{"formula": "Sn2NiMg", "sg": "#65", "xc": "MACE-MPA-0 (machine-learned potential)", "bulk modulus [GPa]": 59}